Calculated properties

## ordered W0.5Mo0.5Sb (P-6m2), (11-20) face, 7.1 Å thin film
AM05 results
work function: 4.28 eV

## ZrN, thin (10-10)-oriented layer, ca. 8 Å thick, outermost nitrogen exchanged for carbon
PBEsol results
work function: 4.62 eV

## V2TaAsS6 (Cm), freestanding sheet, N = 2 layers
PBE+D3(BJ) results
remark: doubtful
work function: 3.62 eV

## C40 CrSi2 (P6222), (0001) surface, 8.4 Å film
optB86b-vdW results
work function: 4.39 eV
experiment: CrSi2 (P6222): work function = 3.78 eV